Computed values

B2 Ni5 in C2/c, no. 15 was studied in DFT (r2SCAN), where its shear modulus μ equals 86 GPa and its E-modulus equals 232 GPa.
As2 Ba3 O8 in R-3m, no. 166 was studied in DFT (r2SCAN), where its shear modulus μ equals 36 GPa and its E-modulus equals 94 GPa.
Within r²SCAN+rVV10, pilsenite (Bi4Te3) is found to have a shear modulus μ of 22 GPa and an E-modulus of 55 GPa.
Ca2 La2 Mg1 O12 Ti3 in P-1, no. 2 was studied in r²SCAN+rVV10, where its shear modulus μ equals 100 GPa and its E-modulus equals 253 GPa.
MnPt7 in Fm-3m was studied in DFT (r2SCAN), where its shear modulus μ equals 71 GPa and its E-modulus equals 194 GPa.
CsCl-type YAu was studied in r²SCAN+rVV10, where its shear modulus μ equals 36 GPa and its E-modulus equals 97 GPa.
Au3 Bi2 In1 in Cmcm, no. 63 was studied in r²SCAN+rVV10, where its shear modulus μ equals 20 GPa and its E-modulus equals 56 GPa.
Cs1 Pt2 Se3 in R-3m, no. 166 was studied in DFT (r2SCAN), where its shear modulus μ equals 15 GPa and its E-modulus equals 37 GPa.